First-principles data

KTlCu4Nb2S8 in No. 6, +1% isotropic strain within the (100) plane / GGA-PBEsol / computed smallest direct gap 1.531 eV
Pb2Ge2STe3 in No. 160 / r²SCAN / computed smallest direct gap 1.038 eV
PdPt2TeS4Se in No. 1 / r2SCAN+D3(BJ) / volume 19.6 Å³ per atom
Co4Rh in No. 87, +1% isotropic strain within the (001) plane / PBEsol+SOC / net moment 1.52 μB per atom
BAl2P2Sb in No. 156 / GGA-PBEsol / density 3.479 g/cm³ / mean distance to the nearest neighbour 2.220 Å / lattice constant a 3.804 Å / lattice constant c 9.463 Å / mean distance from the B site to its 4 nearest neighbours 2.239 Å
K2WO2F4 in C2/m / GGA-PBEsol / static permittivity 12.4
Pb4CdSe5 in No. 87 / PET-MAD-S 1.6 (machine-learned potential) / highest zone-centre vibration of the computed cell 140.3 cm⁻¹
ZrVNb2N4 in P3m1 / GGA-PBEsol / bulk modulus 314 GPa
Cs3TlF4 in No. 160, +1% isotropic strain within the (0001) plane / HSE / computed smallest direct gap 5.807 eV / energy relative to the unstrained cell 0.511 meV/atom / mean in-plane stress, positive in tension 0.297 GPa
Cs3Li3Bi2 in No. 166 / GGA-PBEsol (remark: doubtful) / mean electronic relative permittivity 7.076 / long-wavelength refractive index (mean over directions) 2.660
CuY3N2S2 in No. 115 / GGA-PBEsol / bulk modulus 87 GPa
CoNiAgCu in Pmm2 / GGA-PBEsol / density of states within about 0.2 eV of the Fermi level 1.133 states/eV per atom / mean Fermi velocity 2.432 10⁵ m/s / spin polarisation near the Fermi level -64.41 % / shear modulus (Hill average) 58.05 GPa / Young's modulus (Hill average) 156.6 GPa / largest spin moment on one atom 1.708 μB